polar orthorhombic (Pca21) ZrO2 with Ba on 3.12% of the cation sites and compensating vacancies on 1.56% of the O sites, (111) film at +1% biaxial strain, one quasi-random Zr31BaO63 cell, uniform polarization reversal with oxygen crossing the cation planes, through Pbcm by PBEsol (remark: the same calculation in r2SCAN+rVV10 missed its lab check; real films switch at far lower fields) => intrinsic switching field from the maximum slope of the energy path, forward 16.3 MV/cm, intrinsic coercive field from the maximum slope of the switching path, backward 14.8 MV/cm
Hf0.5Zr0.5O2:Sc (Pca2₁, 6.25% cation-site substitution, 1.56% of O sites vacant for charge balance), (111) film with ε_xx = ε_yy = -2% in the film plane, one Hf15Zr15Sc2O63 SQS supercell, homogeneous reversal, former spacer layers carrying the polarization afterwards and former polar layers acting as spacers by LDA (remark: the same calculation in r2SCAN+rVV10 missed its lab check; real films switch at far lower fields) => intrinsic switching field from the maximum slope of the energy path, forward 9.7 MV/cm, intrinsic coercive field from the maximum slope of the switching path, backward 8.3 MV/cm
Lu- and Ta-codoped o-Hf0.5Zr0.5O2 (Pca2₁), Lu at 12.5% and Ta at 12.5% of the cation sublattice, unstressed, one Hf12Zr12Lu4Ta4O64 SQS, uniform polarization inversion, polar → tetragonal → reversed polar by PBEsol (remark: the same calculation in r2SCAN+rVV10 missed its lab check; real films switch at far lower fields) => intrinsic switching field from the maximum slope of the energy path, forward 13.4 MV/cm, intrinsic coercive field from the maximum slope of the switching path, backward 14.0 MV/cm
polar orthorhombic (Pca21) ZrO2 with Al on 6.25% of the cation sites, Ge on 3.12% of the cation sites and compensating vacancies on 1.56% of the O sites, stress-free, one quasi-random Zr29Al2GeO63 cell, uniform polarization reversal with oxygen crossing the cation planes, through Pbcm by r2SCAN (remark: the same calculation in r2SCAN+rVV10 missed its lab check; the polar phase is strongly distorted; real films switch at far lower fields) => intrinsic switching field from the maximum slope of the energy path, forward 15.8 MV/cm, intrinsic coercive field from the maximum slope of the switching path, backward 14.2 MV/cm
wurtzite-structure AlN containing 4.17 at.% magnesium and 4.17 at.% zirconium relative to total cations, stress-free, single Al44Mg2Zr2N48 special quasirandom structure, collective polarization reversal through the hexagonal-BN-like intermediate by PBEsol (remark: the same calculation in r2SCAN+rVV10 missed its lab check; real films switch at far lower fields) => intrinsic switching field from the maximum slope of the energy path, forward 22.7 MV/cm, intrinsic coercive field from the maximum slope of the switching path, backward 22.6 MV/cm
w-AlN:Ga with Ga at 50% of cation sites, stress-free, single Al24Ga24N48 special quasirandom structure, collective polarization reversal through the hexagonal-BN-like intermediate by r2SCAN+rVV10 (remark: this method missed its lab check; real films switch at far lower fields) => intrinsic switching field from the maximum slope of the energy path, forward 42.0 MV/cm, intrinsic coercive field from the maximum slope of the switching path, backward 42.0 MV/cm
Hf0.5Zr0.5O2:Ca (Pca2₁, 3.12% cation-site substitution, 1.56% of O sites vacant for charge balance), film orientation (111), biaxial strain -2%, one Zr16Hf15CaO63 SQS, switching path: uniform, via Pbcm, oxygen through the cation planes by r2SCAN+rVV10 (remark: this method missed its lab check; real films switch at far lower fields) => intrinsic switching field from the maximum slope of the energy path, forward 15.8 MV/cm, intrinsic coercive field from the maximum slope of the switching path, backward 18.1 MV/cm
Ti-alloyed polar Pca2₁ ZrO2 with Ti on 6.25% of cation sites, film orientation (001), biaxial strain 0%, one Zr30Ti2O64 SQS, switching path: uniform, via Pbcm, oxygen through the cation planes by r2SCAN+rVV10 (remark: this method missed its lab check; real films switch at far lower fields) => intrinsic switching field from the maximum slope of the energy path, forward 12.9 MV/cm, intrinsic coercive field from the maximum slope of the switching path, backward 12.9 MV/cm
wurtzite AlN with Si on 6.25% of the cation sites and compensating vacancies on 2.08% of the cation sites, stress-free, one quasi-random Al44Si3N48 cell, uniform polarization reversal through the layered hexagonal structure by PBEsol (remark: the same calculation in r2SCAN+rVV10 missed its lab check; real films switch at far lower fields) => intrinsic switching field from the maximum slope of the energy path, forward 27.0 MV/cm, intrinsic coercive field from the maximum slope of the switching path, backward 27.1 MV/cm
w-GaN:In with In at 4.17% of cation sites, stress-free, single Ga46In2N48 special quasirandom structure, collective polarization reversal through the hexagonal-BN-like intermediate by r2SCAN+rVV10 (remark: this method missed its lab check; real films switch at far lower fields) => intrinsic switching field from the maximum slope of the energy path, forward 40.3 MV/cm, intrinsic coercive field from the maximum slope of the switching path, backward 40.2 MV/cm
orthorhombic Pca2₁ ZrO2, +3% biaxially strained (001) film, homogeneous polarization reversal, O ions traversing the metal planes, Pbcm path by PBEsol (remark: the same calculation in r2SCAN+rVV10 missed its lab check; real films switch at far lower fields) => intrinsic switching field from the maximum slope of the energy path, forward 13.9 MV/cm, intrinsic coercive field from the maximum slope of the switching path, backward 13.8 MV/cm
ZrO2:Y (Pca2₁, 6.25% cation-site substitution, 1.56% of O sites vacant for charge balance), (111) layer under equibiaxial strain of 0%, one Zr30Y2O63 special quasi-random cell, domain-wall-free polarization reversal through the tetragonal phase by PBEsol (remark: the same calculation in r2SCAN+rVV10 missed its lab check; real films switch at far lower fields) => intrinsic switching field from the maximum slope of the energy path, forward 7.4 MV/cm, intrinsic coercive field from the maximum slope of the switching path, backward 6.0 MV/cm
ferroelectric orthorhombic (Pca2_1) HfO2 with 3.12% uncompensated oxygen vacancies (per O site), (001) film at 0% biaxial strain, Hf32O62 cell, uniform polarization reversal with oxygen crossing the cation planes, through Pbcm by LDA (remark: the same calculation in r2SCAN+rVV10 missed its lab check; real films switch at far lower fields) => intrinsic switching field from the maximum slope of the energy path, forward 16.3 MV/cm, intrinsic coercive field from the maximum slope of the switching path, backward 16.3 MV/cm
orthorhombic Pca2_1 ZrO2:Ca (3.12% of cation sites) with compensating vacancies on 1.56% and additional uncompensated vacancies on 1.56% of the O sites, unstressed, one Zr31CaO62 SQS, uniform polarization inversion, polar → tetragonal → reversed polar by PBEsol (remark: the same calculation in r2SCAN+rVV10 missed its lab check; real films switch at far lower fields) => intrinsic switching field from the maximum slope of the energy path, forward 7.8 MV/cm, intrinsic coercive field from the maximum slope of the switching path, backward 6.0 MV/cm
w-Al0.75Sc0.25N:Ga with Ga at 8.33% of cation sites, (0001) film with ε_xx = ε_yy = -3% in the film plane, one Al32Sc12Ga4N48 SQS supercell, all dipoles reversed together via the layered hexagonal structure by r2SCAN (remark: the same calculation in r2SCAN+rVV10 missed its lab check; real films switch at far lower fields) => intrinsic switching field from the maximum slope of the energy path, forward 42.1 MV/cm, intrinsic coercive field from the maximum slope of the switching path, backward 42.3 MV/cm
Hf0.5Zr0.5O2:Mg (Pca2₁, 3.12% cation-site substitution, 1.56% of O sites vacant for charge balance), (001) layer under equibiaxial strain of -3%, one Zr16Hf15MgO63 special quasi-random cell, domain-wall-free polarization reversal through the tetragonal phase by PBEsol (remark: the same calculation in r2SCAN+rVV10 missed its lab check; real films switch at far lower fields) => intrinsic switching field from the maximum slope of the energy path, forward 11.1 MV/cm, intrinsic coercive field from the maximum slope of the switching path, backward 10.2 MV/cm
Ce-alloyed polar Pca2₁ Hf0.5Zr0.5O2 with Ce on 6.25% of cation sites, (111) layer under equibiaxial strain of 0%, one Hf15Zr15Ce2O64 special quasi-random cell, domain-wall-free polarization reversal through the tetragonal phase by r2SCAN (remark: the same calculation in r2SCAN+rVV10 missed its lab check; real films switch at far lower fields) => intrinsic switching field from the maximum slope of the energy path, forward 11.9 MV/cm, intrinsic coercive field from the maximum slope of the switching path, backward 11.9 MV/cm
polar orthorhombic HfO2 (space group Pca2_1) with 6.25% of the cations replaced by Sc and 3.12% of the anions replaced by F, zero stress, single Hf30Sc2O62F2 SQS, homogeneous polarization switching via Pbcm, O ions crossing the cation planes by r2SCAN (remark: the same calculation in r2SCAN+rVV10 missed its lab check; real films switch at far lower fields) => intrinsic switching field from the maximum slope of the energy path, forward 17.8 MV/cm, intrinsic coercive field from the maximum slope of the switching path, backward 17.7 MV/cm
Hf0.5Zr0.5O2:Be (Pca2₁, 3.12% cation-site substitution, 1.56% of O sites vacant for charge balance), unstressed, one Zr16Hf15BeO63 SQS, uniform polarization inversion, polar → tetragonal → reversed polar by PBEsol (remark: the same calculation in r2SCAN+rVV10 missed its lab check; real films switch at far lower fields) => intrinsic switching field from the maximum slope of the energy path, forward 13.4 MV/cm, intrinsic coercive field from the maximum slope of the switching path, backward 9.7 MV/cm
Ce-alloyed polar Pca2₁ ZrO2 with Ce on 6.25% of cation sites, (001) film with ε_xx = ε_yy = -3% in the film plane, one Zr30Ce2O64 SQS supercell, homogeneous reversal, former spacer layers carrying the polarization afterwards and former polar layers acting as spacers by r2SCAN (remark: the same calculation in r2SCAN+rVV10 missed its lab check; real films switch at far lower fields) => intrinsic switching field from the maximum slope of the energy path, forward 9.6 MV/cm, intrinsic coercive field from the maximum slope of the switching path, backward 9.6 MV/cm
Hf0.5Zr0.5O2:Ga (Pca2₁, 6.25% cation-site substitution, 1.56% of O sites vacant for charge balance), film orientation (001), biaxial strain -2%, one Hf15Zr15Ga2O63 SQS, switching path: uniform, via Pbcm, oxygen through the cation planes by PBEsol (remark: the same calculation in r2SCAN+rVV10 missed its lab check; real films switch at far lower fields) => intrinsic switching field from the maximum slope of the energy path, forward 14.8 MV/cm, intrinsic coercive field from the maximum slope of the switching path, backward 13.7 MV/cm
w-Al0.75Sc0.25N:La with La at 16.7% of cation sites, (0001) film with ε_xx = ε_yy = +1% in the film plane, one Al28Sc12La8N48 SQS supercell, all dipoles reversed together via the layered hexagonal structure by PBEsol (remark: the same calculation in r2SCAN+rVV10 missed its lab check; real films switch at far lower fields) => intrinsic switching field from the maximum slope of the energy path, forward 19.9 MV/cm, intrinsic coercive field from the maximum slope of the switching path, backward 21.5 MV/cm
ZrO2:Yb (Pca2₁, 6.25% cation-site substitution, 1.56% of O sites vacant for charge balance), unstressed, one Zr30Yb2O63 SQS, uniform polarization inversion, polar → tetragonal → reversed polar by LDA (remark: the same calculation in r2SCAN+rVV10 missed its lab check; real films switch at far lower fields) => intrinsic switching field from the maximum slope of the energy path, forward 8.7 MV/cm, intrinsic coercive field from the maximum slope of the switching path, backward 8.3 MV/cm
Y- and Ta-codoped o-HfO2 (Pca2₁), Y at 6.25% and Ta at 6.25% of the cation sublattice, stress-free boundary conditions, one quasirandom Hf28Y2Ta2O64 simulation cell, whole-cell polarization switching that swaps polar and spacer layers by LDA (remark: the same calculation in r2SCAN+rVV10 missed its lab check; another path to the same state is lower; real films switch at far lower fields) => intrinsic switching field from the maximum slope of the energy path, forward 19.4 MV/cm, intrinsic coercive field from the maximum slope of the switching path, backward 19.4 MV/cm
wurtzite Al0.67Sc0.33N with Ga on 16.7% of the cation sites, (0001) film at +2% biaxial strain, one quasi-random Al24Sc16Ga8N48 cell, uniform polarization reversal through the layered hexagonal structure by LDA (remark: the same calculation in r2SCAN+rVV10 missed its lab check; real films switch at far lower fields) => intrinsic switching field from the maximum slope of the energy path, forward 13.5 MV/cm, intrinsic coercive field from the maximum slope of the switching path, backward 13.2 MV/cm
Y- and Ta-codoped o-ZrO2 (Pca2₁), Y at 6.25% and Ta at 6.25% of the cation sublattice, (001) film with ε_xx = ε_yy = -2% in the film plane, one Zr28Y2Ta2O64 SQS supercell, homogeneous reversal, former spacer layers carrying the polarization afterwards and former polar layers acting as spacers by LDA (remark: the same calculation in r2SCAN+rVV10 missed its lab check; real films switch at far lower fields) => intrinsic switching field from the maximum slope of the energy path, forward 9.2 MV/cm, intrinsic coercive field from the maximum slope of the switching path, backward 10.0 MV/cm
Zr-substituted polar orthorhombic HfO2 (25% of cation sites) with plane-by-plane dopant filling of adjacent cation planes normal to the Pca2_1 c axis, σ = 0, Hf24Zr8O64 cell, uniform +P → tetragonal → −P switching by PBEsol (remark: the same calculation in r2SCAN+rVV10 missed its lab check; real films switch at far lower fields) => intrinsic switching field from the maximum slope of the energy path, forward 16.3 MV/cm, intrinsic coercive field from the maximum slope of the switching path, backward 16.2 MV/cm
ZrO2:Al (Pca2₁, 6.25% cation-site substitution, 1.56% of O sites vacant for charge balance), film orientation (111), biaxial strain +2%, one Zr30Al2O63 SQS, switching path: uniform, via Pbcm, oxygen through the cation planes by r2SCAN (remark: the same calculation in r2SCAN+rVV10 missed its lab check; the polar phase is strongly distorted; real films switch at far lower fields) => intrinsic switching field from the maximum slope of the energy path, forward 13.2 MV/cm, intrinsic coercive field from the maximum slope of the switching path, backward 15.1 MV/cm
polar orthorhombic (Pca21) Hf0.5Zr0.5O2 with Si on 3.12% of the cation sites and uncompensated vacancies on 1.56% of the O sites, stress-free, one quasi-random Zr16Hf15SiO63 cell, uniform polarization reversal with oxygen crossing the cation planes, through Pbcm by r2SCAN+rVV10 (remark: this method missed its lab check; real films switch at far lower fields) => intrinsic switching field from the maximum slope of the energy path, forward 15.7 MV/cm, intrinsic coercive field from the maximum slope of the switching path, backward 15.1 MV/cm
w-Al0.75Sc0.25N:Gd with Gd at 2.08% of cation sites, stress-free, single Al35Sc12GdN48 special quasirandom structure, collective polarization reversal through the hexagonal-BN-like intermediate by PBEsol (remark: the same calculation in r2SCAN+rVV10 missed its lab check; real films switch at far lower fields) => intrinsic switching field from the maximum slope of the energy path, forward 14.0 MV/cm, intrinsic coercive field from the maximum slope of the switching path, backward 13.3 MV/cm
Pca2₁ ZrO2 with 6.25% La on cation sites and compensating vacancies on 1.56% of O sites, dopants filling adjacent cation planes perpendicular to the b axis in turn, σ = 0, Zr30La2O63 cell, uniform +P → tetragonal → −P switching by PBEsol (remark: the same calculation in r2SCAN+rVV10 missed its lab check; real films switch at far lower fields) => intrinsic switching field from the maximum slope of the energy path, forward 15.0 MV/cm, intrinsic coercive field from the maximum slope of the switching path, backward 10.4 MV/cm
Hf0.5Zr0.5O2:Fe (Pca2₁, 6.25% cation-site substitution, 1.56% of O sites vacant for charge balance), stress-free boundary conditions, one quasirandom Hf15Zr15Fe2O63 simulation cell, whole-cell polarization switching that swaps polar and spacer layers by r2SCAN+rVV10 (remark: this method missed its lab check; another path to the same state is lower; real films switch at far lower fields) => intrinsic switching field from the maximum slope of the energy path, forward 15.1 MV/cm, intrinsic coercive field from the maximum slope of the switching path, backward 13.2 MV/cm